DFT results

orthorhombic MgSnN2, anion: N | r2SCAN | hydrolysis reaction energy ΔE for NH3 generation -2.33 eV per H₂O
trigonal Y2ScN3 (P-3m1), anion: N | r2SCAN | hydrolysis reaction energy ΔE for NH3 generation -1.83 eV per H₂O
orthorhombic Ba2Si5N8 (Pmn21), anion: N | r2SCAN | hydrolysis reaction energy ΔE for NH3 generation -1.64 eV per H₂O
trigonal HfZr2N3 (P-3m1), anion: N | r2SCAN | hydrolysis reaction energy ΔE for NH3 generation -1.65 eV per H₂O
hexagonal Sc4InN3 (P63/mmc), anion: N | r2SCAN | hydrolysis reaction energy ΔE for NH3 generation -3.35 eV per H₂O
Sr3GaN3 (P63/m), anion: N | r2SCAN+rVV10 | hydrolysis reaction energy ΔE for NH3 generation -3.89 eV per H₂O
hexagonal YHf3N4 (P63/mmc), anion: N | r2SCAN | hydrolysis reaction energy ΔE for NH3 generation -2.36 eV per H₂O